Computed values

Crystal & Case & Method & Remark & Result \\
\hline
2H-AlN & S–Sc complex (S_{N}–Sc_{Al}), charge +1, atom: S with 3 Al at 2.20 Å and 1 Sc at 2.42 Å, part of the defect & r²SCAN ΔSCF & such values missed their lab check, which had only other elements & core-level S 2p binding-energy shift (relative to S on N's site at charge +1) -0.14 eV; initial-state part of the S 2p shift (relative to S on N's site at charge +1) -0.10 eV; final-state (screening) part of the S 2p shift (relative to S on N's site at charge +1) -0.04 eV \\
bare (110)-oriented Mo & band of the symmetric C-H stretch of CH3 bonded to In (one mode per cell) at the reacting site after the step InMe3 → InMe2* + Me*, slab model with a cell area of 1.1 nm² & r²SCAN+rVV10 & such values missed their lab check in r2SCAN+rVV10; the product may have lower forms & harmonic wavenumber 3027 cm-1; anharmonic wavenumber (Morse estimate) 2898 cm-1; harmonic wavenumber with D in place of H 2167 cm-1 \\
c-BN & C–vacancy complex (C_{N}–V_{B}), charge 0, spin 1, about C3v symmetry, nucleus: B with 4 N at 1.53 to 1.58 Å, 1.53 Å from the atom with the most spin, mean of 3 alike & r²SCAN on HSE06 geometries & the sign means little, as η is near 1 & quadrupole coupling eQVzz/h of ¹¹B 0.33 MHz \\
SH/H-terminated Ge(100)-(2×1) (one of each per dimer, all SH on the same side of the dimer row) & band of the bend of GeH bonded to three Ge (2 modes per cell) at the reacting site after the step S-H* + MoO2Cl2 → S-MoO2Cl* + HCl, slab model with a cell area of 1.3 nm² & r²SCAN+rVV10 & not checked against measurements; the product may have lower forms & infrared intensity (per cell, field normal to the surface) 0.2 km/mol \\